When PdCdAs₄O₁₂ [P3̄1m] is calculated with DFT-r2SCAN, the energy of formation is -1.25 eV/atom.

We ran DFT-r2SCAN on Y₃N₂ [R3̄m] and found that its energy of formation is -1.54 eV/atom.

When Co₇CdSr₁₆Te₈O₄₈ [P1̄] is calculated with r2SCAN+U, the energy of formation is -2.24 eV/atom.

We ran DFT-r2SCAN on Mo₂Na₂O₇ [P1̄] and found that its energy of formation is -2.18 eV/atom. Measurements on Mo2Na2O7 (Cmce) find a formation enthalpy of -2245.1 kJ/mol, or -2.1153 eV/atom (298 K).

We ran r2SCANh on NaAg₂₃P₈O₃₂ [I4̄] and found that its energy of formation is -1.30 eV/atom.

When Hf₂YN₃ [P3̄m1] is calculated with DFT-r2SCAN, the energy of formation is -1.91 eV/atom.

We ran r2SCAN+rVV10 on Al₂Zn₃Te₆ [P1] and found that its energy of formation is -0.52 eV/atom.

We ran DFT-r2SCAN on ZrNa₂N₂ [P3̄m1] and found that its energy of formation is -0.86 eV/atom.